{"formula": "BaAuIn₂Si", "sg": "I4mm, No. 107", "xc": "PBEsol", "bulk modulus [GPa]": 62}
{"formula": "ScHfN₂", "sg": "P4/mmm, No. 123", "case": "(110) face, film 4.5 angstroms in thickness", "xc": "HSE06", "density of states within about 0.2 eV of the Fermi level [states/eV per atom]": 0.316}
{"formula": "Ta3TiMn8Al4", "sg": "Pm-3m", "xc": "SevenNet-0 (machine-learned potential)", "shear modulus (Hill average) [GPa]": 75.37, "Young's modulus (Hill average) [GPa]": 201.5, "highest zone-centre vibration of the computed cell [cm⁻¹]": 350.9, "energy of mixing from TiMn2Al and TaMn2Al in the Fm-3m structure [meV/atom]": -14.27, "Poisson's ratio (Hill average)": 0.337, "longitudinal speed of sound in a polycrystal [km/s]": 5.897}
{"formula": "ZrVO₄", "sg": "P2/c, No. 13", "case": "point defect Va_Zr[0], calculated in a cell of 24 atoms", "xc": "PBEsol+DMFT", "largest lasting moment of a d shell in the paramagnet [μB]": 0.046, "largest instantaneous moment of a d shell [μB]": 1.462}